{"compound": "Mo4TcO14", "space_group": "P3m1", "method": "r2SCAN+U", "largest atomic moment [μB]": 1.00, "magnetisation [T]": 0.00, "size of the spin polarisation at Fermi level [%]": 0.00, "lead of parallel spins over the best other order [meV per magnetic atom]": -121}
{"compound": "CmPS3", "space_group": "P-1", "method": "r2SCAN+rVV10", "largest atomic moment [μB]": 6.68, "magnetisation [T]": 0.00, "lead of parallel spins over the best other order [meV per magnetic atom]": -9}